Formula & Symmetry & System & Theory & Remark & Result \\
\hline
gallium(III) phosphide & - & H interstitial, net spin 1 μB at charge 0 and 0 μB at charge -1, in a metastable form at charge -1 & hybrid DFT (HSE06) & one charge is never the lowest (negative U); such values missed their lab check & relaxation energy (charge 0, from the geometry of charge -1) 0.27 eV; Huang Rhys factor (charge 0, from the geometry of charge -1) 14; effective phonon energy (charge 0, along the 0/-1 configuration coordinate) 18 meV; relaxation energy (charge -1, from the geometry of charge 0) 0.26 eV; Huang Rhys factor (charge -1, from the geometry of charge 0) 14; effective phonon energy (charge -1, along the 0/-1 configuration coordinate) 18 meV \\
monoclinic zirconium dioxide & - & N at the O position, on the O site with 3 Zr neighbours at a mean 2.09 Å, net spin 1 μB at charge +2 and 0 μB at charge +1, in a metastable form at charge +1 & HISS & it has rearranged away from the named sites; one charge is never the lowest (negative U); such values missed their lab check & relaxation energy (charge +2, from the geometry of charge +1) 1.85 eV; Huang Rhys factor (charge +2, from the geometry of charge +1) 60; effective phonon energy (charge +2, along the +2/+1 configuration coordinate) 28 meV; relaxation energy (charge +1, from the geometry of charge +2) 1.34 eV; Huang Rhys factor (charge +1, from the geometry of charge +2) 38; effective phonon energy (charge +1, along the +2/+1 configuration coordinate) 30 meV \\
the reactant complex of the gas-phase protolysis YCl3 + HI → YCl2I + HCl & - & singlet & ωB97X-D3(BJ) & - & H-Cl distance (bond that the reaction forms) 3.11 Å; H-Cl Mayer bond order (bond that the reaction forms) 0.00 \\
magnesium aluminum oxide spinel & Fd$\bar{3}$m & Cd at the Al position, in the growth that favours it most, with chemical potentials relative to the elements of -1.42 eV for Cd and -6.77 eV for Al & r2SCAN with HSE06 band edges & not converged with the cell's size; not checked against measurements & formation energy with Fermi level at valence band top (charge -1) 4.64 eV; formation energy with Fermi level at valence band top (charge -2) 12.57 eV; formation energy with Fermi level in mid gap 1.05 eV \\
interstitial O near the interface of amorphous Al2O3 on amorphous InGa3Zn2O8 & - & 2.4 Å into the amorphous Al2O3 from interface 1, bonded to 3 Al + 1 O at charge 0, bonded to 4 Al at charge -2 & DFT (r2SCAN) & one site in one model; the same calculation in HSE06 missed its lab check & transition level above valence band of amorphous InGa3Zn2O8 (0/-2) 1.39 eV \\
non-crystalline In$_{2}$O$_{3}$ & - & In atom (bonded to 5 O; 2.52 Å from the defect) at an O vacancy with one H 2.6 Å away (charge -1; as H on metal; the missing O was bonded to 4 In; the metals nearest to the vacant site are In at 1.8 Å, In at 2.1 Å, In at 2.3 Å, In at 3.0 Å and In at 3.9 Å) & HSE06 on r2SCAN geometries & such values missed their lab check, which had only other elements; a learned potential made the glass; it may ionize in a larger cell; metals trap two of the electrons, and in HSE06 such forms are almost never as stable as charge +1 & quadrupole coupling C_Q of ¹¹⁵In -198 MHz \\
low-density amorphous InGaZnO$_{4}$ (5.24 g/cm³) & - & O atom (bonded to 1 In, 1 Ga and 1 Zn; 2.90 Å from the defect) at an O vacancy holding two H (charge 0; as two H on metals; the missing O was bonded to 1 In, 1 Ga and 1 Zn; nearest metals Ga at 1.7 Å, Zn at 2.0 Å, In at 2.6 Å, Zn at 3.0 Å and In at 3.6 Å) & HSE06 on r2SCAN geometries & such values missed their lab check; a learned potential made the glass; includes a lasting rearrangement of the glass & quadrupole coupling C_Q of ¹⁷O 5.59 MHz \\
WCl$_{5}$ on fluorinated β-phase Ga$_{2}$O$_{3}$(010) with terminal and bridging F densities of 2.9 and 8.7 nm⁻² & - & coverage 0.73 per nm², reacted: split into WCl4 (on F and Ga) and Cl (on Ga), 1 W-Cl bond opened & ωB97M-V//r2SCAN+rVV10 & not checked against measurements; the surface is metastable, as it has a lower form; other products may be lower & reactive adsorption energy from the gas (negative if exothermic) -2.63 eV \\